Calculations on the etch step (*Si)(*SiH)2Si(OH) + H2O(g) + H2O(g) → (*Si)(*SiH)Si(OH)2 + *SiH2 + H2O(g) (H2O breaking the Si-Si chain bond, with a second H2O as the proton's relay) on Si(110), with one H on each top Si atom (1.25 nm² cell) with r²SCAN+rVV10 yield a ZPE correction to the activation energy from the adsorbed state of -0.12 eV, a ΔZPE (separated reactants → TS) of 0.07 eV, a zero-point correction ΔE_ZPE to the adsorption energy of the co-adsorbed reactant pair of 0.19 eV and a zero-point energy correction to the reaction energy from separated reactants to separated products of 0.05 eV.
Calculations on the reaction Si2H6(g) + H* → Si2H5* + H2(g) (exchange with a surface group; the molecule's Si atom gives one of its own H atoms to the leaving group, and takes the surface's) at a surface Ge atom next to Si on Si(001)-2x1:H (periodic surface cell, 2.36 nm²) with r²SCAN+rVV10 yield a zero-point energy correction to the activation energy from the adsorbed state of -0.12 eV, a ZPE(TS) − ZPE(separated reactants) of -0.08 eV, a change in zero-point energy on adsorption, before reaction of 0.04 eV and a zero-point energy correction to the reaction energy from the separated reactants to the separated products of -0.10 eV.